Within GAM, the neutral V$_{Ga}$ defect in Ga1 Sc3 (space group Pm-3m) (32 atoms per supercell) is found to have a density of states N(E) averaged over approximately E$_{F}$ ± 0.4 eV of 1.482 states/eV per atom.
A neutral Ta vacancy in HfTaC2 (space group R-3m) (28-atom cell) was studied in DFT-LDA, where its density of states N(E) averaged over approximately E$_{F}$ ± 0.4 eV equals 0.244 states/eV per atom.
Within optPBE-vdW, the neutral V$_{W}$ defect (site 3 of 3) in C8 Si5 W3 (space group Cm) (32 atoms per supercell) is found to have a density of states N(E) averaged over approximately E$_{F}$ ± 0.4 eV of 0.181 states/eV per atom.
ordered Ta$_{0.5}$Nb$_{0.5}$W$_{3}$ (space group Cmmm) was studied in r2SCAN+rVV10+SOC, where its density of states N(E) averaged over approximately E$_{F}$ ± 0.4 eV equals 0.380 states/eV per atom.
Within r²SCAN, Au3 Cu1 In2 (space group P4mm) is found to have a density of states N(E) averaged over approximately E$_{F}$ ± 0.4 eV of 0.315 states/eV per atom.
Ba3 Li1 O9 Ta2 (space group P-3m1) was studied in HSE, where its density of states N(E) averaged over approximately E$_{F}$ ± 0.4 eV equals 0.502 states/eV per atom.
Within r2SCAN+D3(BJ)-ATM, Al4 Au3 Ca2 Mg1 (space group C222) is found to have a density of states N(E) averaged over approximately E$_{F}$ ± 0.4 eV of 0.467 states/eV per atom.
S4 V5 (space group I4/m) was studied in optB88-vdW, where its density of states N(E) averaged over approximately E$_{F}$ ± 0.4 eV equals 0.647 states/eV per atom.
The Ni$_{Zn}$ defect (site 1 of 4) in Ag1 Ir2 Zn9 (space group P4/mmm) (1-in-36 replacement) was studied in r²SCAN, where its density of states N(E) averaged over approximately E$_{F}$ ± 0.4 eV equals 0.285 states/eV per atom.
Re6 Si1 Ta5 (space group Cmmm) was studied in LDA (VWN), where its density of states N(E) averaged over approximately E$_{F}$ ± 0.4 eV equals 0.444 states/eV per atom.
The neutral Ag$_{Au}$ defect (next to 1 Ag and 7 In) in Ag2 Au3 In4 (space group P3m1) (36 atoms per supercell) was studied in GGA-PBEsol, where its density of states N(E) averaged over approximately E$_{F}$ ± 0.4 eV equals 0.352 states/eV per atom.
Within HISS+SOC, Nb2 Ni1 S4 Se2 (space group C2/m) is found to have a density of states N(E) averaged over approximately E$_{F}$ ± 0.4 eV of 0.093 states/eV per atom.
The Au$_{Pd}$ defect in B19 TiPd (space group Pmma) (1-in-16 replacement) was studied in r2SCAN+SOC, where its density of states N(E) averaged over approximately E$_{F}$ ± 0.4 eV equals 1.064 states/eV per atom.
The neutral V$_{Zr}$ defect (next to 12 Co and 4 Zr) in Co8 Zn1 Zr3 (space group Cm) (36 atoms per supercell) was studied in r²SCAN, where its density of states N(E) averaged over approximately E$_{F}$ ± 0.4 eV equals 0.874 states/eV per atom, its spin polarization near the Fermi level equals -42.06 %, its total spin magnetic moment of the cell equals 30.14 μB and its highest spin moment of any atom equals 1.743 μB.
Within r2SCAN-L, the neutral Zr$_{i}$ defect in Sb3 Zr5 (space group P6$_{3}$/mcm) (32 atoms per supercell) is found to have a density of states N(E) averaged over approximately E$_{F}$ ± 0.4 eV of 0.740 states/eV per atom.
Within HSE, As substituting for Sb in Y5Sb3 (space group P63/mcm) (1 in 12) is found to have a density of states N(E) averaged over approximately E$_{F}$ ± 0.4 eV of 0.613 states/eV per atom.
The Ga$_{Sn}$ defect in Fe2 Mn1 N1 Sn1 (space group P4/mmm) (25% Ga doping) was studied in SOGGA (remark: doubtful), where its density of states N(E) averaged over approximately E$_{F}$ ± 0.4 eV equals 1.043 states/eV per atom, its spin polarization near the Fermi level equals -25.61 % and its total spin magnetic moment of the cell equals 11.25 μB.
Within HSE, the Ni$_{Pd}$ defect in Al1 Ga4 Pd1 (space group I4/mcm) (1-in-4 replacement) (remark: doubtful) is found to have a density of states N(E) averaged over approximately E$_{F}$ ± 0.4 eV of 0.207 states/eV per atom.
Within DFT-LDA, ordered Si$_{0.5}$Sn$_{0.5}$ (space group Fmmm) is found to have a density of states N(E) averaged over approximately E$_{F}$ ± 0.4 eV of 0.142 states/eV per atom.
Within rev-vdW-DF2, Ir substituting for Nb (6-fold site) in Nb3Si2 (space group P4/mbm) (1 in 18) is found to have a density of states N(E) averaged over approximately E$_{F}$ ± 0.4 eV of 0.570 states/eV per atom.
Si substituting for Ag in L12 Pt3Ag (space group Pm-3m) (1 in 8) was studied in AM05, where its density of states N(E) averaged over approximately E$_{F}$ ± 0.4 eV equals 0.874 states/eV per atom.
Ag4 Se5 Sn2 (space group C2/m) was studied in HSE, where its density of states N(E) averaged over approximately E$_{F}$ ± 0.4 eV equals 0.405 states/eV per atom.
Within vdW-DF2, Ga1 Ir2 (space group P2/m) is found to have a density of states N(E) averaged over approximately E$_{F}$ ± 0.4 eV of 0.573 states/eV per atom.
Al4 Ca2 Pd1 Zn3 (space group P-4m2) was studied in r2SCAN+SOC, where its density of states N(E) averaged over approximately E$_{F}$ ± 0.4 eV equals 0.429 states/eV per atom.